K₃Ca₂SbO₆ (space group Fddd, orthorhombic) by PBEsol => effective mass of electrons 0.44 m_0
TiSiC₂ (space group P6₃mc, hexagonal) by PBE => effective mass of electrons 0.38 m_0